DFT results

Ba$_{2}$OF$_{2}$ (Ibam) | r²SCAN shifted to the HSE06 gap | refractive index along the a axis at 589 nm: 1.62 | n (E ∥ b, λ = 589 nm): 1.65 | c-axis refractive index at 589 nm: 1.66
CsCu$_{3}$Zn$_{2}$V$_{2}$O$_{10}$Cl (C2) | r²SCAN shifted to the HSE06 gap | n(589 nm) at 4° from c: 2.00 | n (E ∥ b, λ = 589 nm): 2.02 | refractive index at 589 nm nearly parallel to a*: 2.04
La$_{2}$HfO$_{5}$ (C2/c) | r²SCAN shifted to the HSE06 gap | n(589 nm) nearly ⊥ ab: 2.03 | n (E ∥ b, λ = 589 nm): 2.06 | RI at 589 nm (vibration direction 5° from a): 2.06
Na$_{2}$CuF$_{4}$ (P2$_{1}$/c) | r²SCAN shifted to the HSE06 gap | RI at 589 nm (vibration direction 33° from a): 1.38 | n(589 nm) at 36° from c: 1.43 | n (E ∥ b, λ = 589 nm): 1.43
RbNa$_{2}$AgF$_{8}$ (P$\bar{1}$) | r²SCAN shifted to the HSE06 gap | refractive index at 589 nm nearly normal to the ac plane: 1.68 | n(589 nm) at 14° from c: 1.74 | RI at 589 nm (vibration direction 20° from a): 1.84
C$_{10}$H$_{14}$N$_{8}$O$_{2}$ (P$\bar{1}$) | r²SCAN+rVV10 shifted to the HSE06 gap | n (λ = 589 nm, E at 30° to b): 1.56 | RI at 589 nm (vibration direction 27° from a): 1.98 | n(589 nm) at 44° from c: 2.71
MgNiO$_{2}$ (R$\bar{3}$m) | r²SCAN+U shifted to the HSE06 gap | n$_{o}$(589 nm): 1.92 | c-axis refractive index at 589 nm: 1.93
vistepite (Mn$_{4}$SnH$_{2}$Si$_{4}$B$_{2}$O$_{18}$) | r²SCAN+U shifted to the HSE06 gap | n(589 nm) at 45° from c: 1.69 | RI at 589 nm (vibration direction 3° from a): 1.70 | n (λ = 589 nm, E at 34° to b): 1.70
Li$_{2}$Ca$_{2}$BiSb (P$\bar{6}$m2) | r²SCAN shifted to the HSE06 gap with spin–orbit coupling | n$_{o}$(589 nm): 3.78 | c-axis refractive index at 589 nm: 4.03
BaMnS$_{3}$ (C2/c) | r²SCAN shifted to the HSE06 gap | refractive index at 589 nm normal to the bc plane: 3.34 | n (E ∥ b, λ = 589 nm): 3.39 | c-axis refractive index at 589 nm: 4.22
BaCl4 (P-1) | r²SCAN+rVV10 shifted to the HSE06 gap | n (λ = 589 nm, E at 39° to b): 1.70 | n(589 nm) at 24° from c: 1.72 | RI at 589 nm (vibration direction 43° from a): 2.51
NpTiCl$_{6}$ (C2/m) | r²SCAN+U+rVV10 shifted to the HSE06 gap | n (E ∥ b, λ = 589 nm): 1.87 | n(589 nm) at 34° from c: 2.29 | RI at 589 nm (vibration direction 51° from a): 2.77